Computed values

CoNi4 (space group C2/m), (100) surface, 3.5 Å film
functional: MEAM (force field)
surface energy: 1.99 J/m2